Calculated properties

crystal, system, functional, remark, result
parallel bilayer of H-MoTe2 in AbA AbA stacking, "with -2% biaxial strain applied, stacking notation starts at the bottom, capitals mark anions", HSE06-D3(BJ) on r²SCAN+rVV10 geometries, "not checked against measurements; sensitive to the layer spacing, which this method didn't relax", stacking energy relative to AbA BcB 169.48 meV per unit cell
bilayer of WSSe (S-W-Se from the bottom) on MoSe2 with its upper layer shifted 5/6 of the cell's long diagonal from AbA AbA stacking, "sites lettered from the bottom, anions in capitals, strained to a common lattice, AbA BcB is at 1/3", r²SCAN+rVV10, not checked against measurements, stacking energy relative to AbA BcB 47.34 meV per unit cell; vertical distance between the nearest atomic planes of adjacent layers 3.532 Å; electrostatic potential difference (vacuum above minus vacuum below) 682.4 mV